Calculated properties

rev-vdW-DF2 gives Ni(CO)3 adsorbed on Al/Ni-terminated NiAl(110) precovered with 12.8 Al per nm² (0.94 nm² cell) (remark: the surface itself rearranges) a work-function difference between the surface with and without the adsorbate of 0.17 eV and a highest adsorbate normal-mode frequency (harmonic approximation) of 2042 1/cm.